Calculated properties

crystal  space group  theory  result
VCrNaO$_{5}$  C2/c, no. 15  r2SCAN+U  electron effective mass for density of states calculations 4.5 mₑ; effective DOS N$_{c}$ (T = 300 K) 2.4e+20 cm⁻³; energy separation to the next conduction band of the same spin 0.00 eV; hole effective mass 0.28 mₑ; m$_{dh}$* 4.0 mₑ; effective density of states in the valence band at 300 K 2e+20 cm⁻³
YSmNa$_{2}$Te$_{4}$  P2/m, no. 10  r2SCAN+rVV10  electron effective mass for density of states calculations 1.1 mₑ; effective DOS N$_{c}$ (T = 300 K) 2.9e+19 cm⁻³; spacing of the two lowest CBs 0.01 eV; hole effective mass 0.55 mₑ; m$_{dh}$* 1.0 mₑ; effective density of states in the valence band at 300 K 2.5e+19 cm⁻³